DFT results

When the N_i–Ti_Si pair in 4H-silicon carbide (4H polytype, charge -1, Cs symmetry, local vibrational mode: the 2nd highest of 4, an asymmetric Si-N-Ti stretch) is calculated with PBEsol at r2SCAN's lattice, the harmonic wavenumber is 1008 cm-1.

We ran r2SCAN+rVV10 on the band of the rock of CH3 bonded to Si (mixed with the bend of OH bonded to two Al; the higher in wavenumber of 2 such; 4 modes per cell) at the reacting site after the step O-H* + SiMe2(NMe2)2 → O-SiMe2(NMe2)* + HNMe2 on hydroxylated α-Al2O3(0001) slab bearing 15.3 bridging OH per square nanometer of surface (supercell cross-section 1.4 nm²) (remark: such values missed their lab check in r2SCAN+rVV10; the product may have lower forms) and found that its harmonic wavenumber (intensity-weighted mean) is 803 cm-1 and its harmonic wavenumber with D in place of H is 689 cm-1.

We ran rev-vdW-DF2 on the band of the antisymmetric C-H stretch of CH2 bonded to two C (mixed with the antisymmetric C-H stretch of CH2 bonded to C and Si; one mode per cell) at the reacting site after the step O-H* + Si(nPr)Cl3 → O-Si(nPr)Cl2* + HCl on a-SiO2 terminated by OH at an areal density of 4.1 nm⁻² (supercell cross-section 1.5 nm²) (remark: such values missed their lab check in r2SCAN+rVV10; one small patch, and a learned potential made the glass; the product may have lower forms) and found that its harmonic wavenumber is 2952 cm-1.

We ran r2SCAN+rVV10 on the band of the umbrella of SiH3 bonded to Ge (2 modes per cell) at the reacting site after the step Si2H6(g) → SiH3* + SiH3* (at two bonded surface atoms (bare Ge and bare Ge)) on (110)-oriented silicon with hydrogen surface termination outside the reaction site (supercell cross-section 1.3 nm²) (remark: the product may have lower forms) and found that its harmonic wavenumber (intensity-weighted mean) is 860 cm-1 and its harmonic wavenumber with D in place of H is 635 cm-1.

When the Hf_Si–B_Si pair in β-silicon nitride (charge 0, C1 but nearly Cs symmetry, local vibrational mode: the 2nd highest of 3, in a phonon gap) is calculated with HSE06 at r2SCAN's lattice (remark: its lab check passed, but had no case like this; may lie within the host's longitudinal optical band), the harmonic wavenumber is 779 cm-1.

When the H_i–C_O pair in ordered Hf0.5Zr0.5O2 (Pc) (polar orthorhombic phase, Hf and Zr in alternate (001) planes, charge +1, at a 3-fold site of O, C1 symmetry, local vibrational mode: the 2nd highest of 4, a bend or wag of H across its bond to C) is calculated with r²SCAN (remark: the structure may be metastable in r2SCAN), the harmonic wavenumber is 1249 cm-1, the harmonic wavenumber (D in place of the defect's H) is 930 cm-1, the harmonic wavenumber (¹³C in place of ¹²C at the defect's C) is 1247 cm-1 and the harmonic wavenumber (¹⁸O in place of ¹⁶O at an O 1.55 Å from the defect's C) is 1246 cm-1.

We ran RPBE at r2SCAN's lattice on the W_In–C_O pair in bixbyite indium sesquioxide (Ia-3) (charge +1, C1 symmetry, local vibrational mode: the highest of 2, mainly a stretch of W-C) (remark: its lab check passed, but had no case like this) and found that its harmonic wavenumber is 987 cm-1.

When the band of the bend of OH bonded to two Hf (one mode per cell) at the reacting site after the step OH* + CF3COOH → O2CCF3* + H2O on hydroxylated m-HfO2(-111) with 2.3 terminal and 2.3 bridging OH groups per nm² (supercell cross-section 1.3 nm²) is calculated with rev-vdW-DF2 (remark: such values missed their lab check in r2SCAN+rVV10; the product may have lower forms), the harmonic wavenumber is 749 cm-1.

When the band of the Ge-O stretch of OH bonded to Ge and Hf (one mode per cell) at the reacting site after the step O-H* + HfCl4 → O-HfCl3* + HCl on OH/H-terminated Ge(100)-(2×1) (one of each per dimer, all OH on the same side of the dimer row) (supercell cross-section 1.3 nm²) is calculated with rev-vdW-DF2 (remark: the product may have lower forms), the harmonic wavenumber is 477 cm-1.

We ran r²SCAN on the H_i–Hf_Zr pair in m-zirconium oxide (charge -1, C1 symmetry, local vibrational mode: the highest of 3) and found that its harmonic wavenumber is 1443 cm-1 and its harmonic wavenumber (D in place of the defect's H) is 1036 cm-1.

We ran ωB97X-D3(BJ) on gaseous In(O)H⁺ (doublet, cation of: hydridooxoindium) and found that its harmonic wavenumber (mode 1 of 4 in ascending order) is 449 cm-1, its harmonic wavenumber (mode 2 of 4 in ascending order) is 464 cm-1, its harmonic wavenumber (mode 3 of 4 in ascending order) is 677 cm-1 and its harmonic wavenumber (mode 4 of 4 in ascending order) is 2076 cm-1.

We ran ωB97X-D3(BJ) on gaseous SbI3 (name: antimony triiodide) and found that its harmonic wavenumber (mode 1 of 6 in ascending order) is 58 cm-1, its harmonic wavenumber (mode 2 of 6 in ascending order) is 60 cm-1, its harmonic wavenumber (mode 3 of 6 in ascending order) is 81 cm-1, its harmonic wavenumber (mode 4 of 6 in ascending order) is 223 cm-1, its harmonic wavenumber (mode 5 of 6 in ascending order) is 224 cm-1 and its harmonic wavenumber (mode 6 of 6 in ascending order) is 224 cm-1.

We ran GGA-PBEsol on the band of the antisymmetric N-H stretch of weakly hydrogen-bonded NH2 bonded to Al and Hf (one mode per cell) at the reacting site after the step N-H* + Hf(NMe2)4 → N-Hf(NMe2)3* + HNMe2 on AlN(10-10), with one NH2 on each top Al and one H on each top N (0.9 nm² cell) (remark: the product may have lower forms) and found that its harmonic wavenumber is 3332 cm-1.